compound & symmetry & theory & result & measured \\
\hline
KCoO2 & Pna21, No. 33 & r²SCAN & crystal density 3.57 g/cm³; decomposition energy (negative if stable) 15 meV per atom; cohesion energy 4.26 eV atom⁻¹ & KCoO2 (tetragonal, P4/nmm): density = 3.65 g/cm³ (powder, directly measured, not X-ray density) \\
Sn2SiS4 & P21/c, No. 14 & r2SCAN+rVV10 & crystal density 3.83 g/cm³; decomposition energy (negative if stable) 6 meV per atom; cohesion energy 4.06 eV atom⁻¹ & density = 3.869 g/cm³ (monoclinic, X-ray density) \\
Tl2NiCoCl6 & P21/m, No. 11 & r2SCAN+U+rVV10 & E_f -1.10 eV atom⁻¹ & - \\
β-RuP4 & P-1 & r2SCAN+rVV10 & calculated bandgap energy 1.31 eV & band gap = 0.64 eV (h, triclinic, powder, 400 to 550 K, thermal gap, twice the resistivity activation energy, resistivity vs temperature) \\
Na2TlFe3O6 & P1, No. 1 & r²SCAN & crystal density 4.46 g/cm³; cohesion energy 4.52 eV atom⁻¹ & - \\
Co2SeCl2 & I-4m2, No. 119 & r²SCAN & crystal density 3.78 g/cm³; decomposition energy (negative if stable) 41 meV per atom; cohesion energy 3.61 eV atom⁻¹ & - \\
MnZrO3 & R-3, No. 148 & r²SCAN & maximum local magnetic moment 4.16 Bohr magnetons; net magnetization 0.00 T; energy of the lowest non-ferromagnetic order relative to the ferromagnetic state -17 meV per magnetic atom & - \\
TlSe-type TlInS2 & I4/mcm & HSE06 & E_f -0.60 eV atom⁻¹ & - \\